{"formula": "amorphous InGaZnO4 (cooled at 270 K/ps)", "case": "O atom (bonded to 1 In and 3 Zn; 2.73 Å from the defect) at an O vacancy holding one H (charge +1; as H on metal; the missing O was bonded to 1 In and 3 Zn; nearest metals Zn at 1.9 Å, Zn at 1.9 Å, Zn at 2.3 Å, In at 2.4 Å and Ga at 3.6 Å)", "xc": "r2SCAN", "remark": "such values missed their lab check; a learned potential made the glass", "electric quadrupole coupling constant C_Q of the O-17 nucleus [MHz]": 3.35, "η_Q": 0.29}
{"formula": "a-InGaZnO (In:Ga:Zn = 5:1:6)", "case": "O atom (bonded to 1 In and 3 Zn; 3.82 Å from the defect) at interstitial H (charge -1; as a hydroxyl; nearest metals Zn at 2.5 Å, In at 2.6 Å, In at 2.6 Å, Ga at 2.7 Å and Zn at 2.9 Å)", "xc": "r2SCAN", "remark": "such values missed their lab check; a learned potential made the glass; it may ionize in a larger cell; metals trap two of the electrons, and in HSE06 such forms are almost never as stable as charge +1", "electric quadrupole coupling constant C_Q of the O-17 nucleus [MHz]": 1.19, "η_Q": 0.15}
{"formula": "a-InGaZnO (In:Ga:Zn = 4:2:3)", "case": "O atom (bonded to 1 In, 1 Ga and 1 Zn; 2.55 Å from the defect) at an O vacancy holding two H (charge +2; as one H on metal and a hydroxyl; the missing O was bonded to 3 In; nearest metals In at 2.0 Å, In at 2.2 Å, In at 2.2 Å, Ga at 3.0 Å and Zn at 3.1 Å)", "xc": "r2SCAN", "remark": "such values missed their lab check; a learned potential made the glass; the sign means little, as η is near 1", "electric quadrupole coupling constant C_Q of the O-17 nucleus [MHz]": -5.11, "η_Q": 0.92}
{"formula": "a-In-Zn-O (cation ratio In:Zn = 2:1)", "case": "O atom (bonded to 3 In; 3.71 Å from the defect) at interstitial H (charge +1; as a hydroxyl; nearest metals In at 2.6 Å, Zn at 2.6 Å, In at 2.7 Å, In at 3.1 Å and In at 3.2 Å)", "xc": "r2SCAN", "remark": "such values missed their lab check; a learned potential made the glass; includes a lasting rearrangement of the glass", "electric quadrupole coupling constant C_Q of the O-17 nucleus [MHz]": 4.82, "η_Q": 0.46}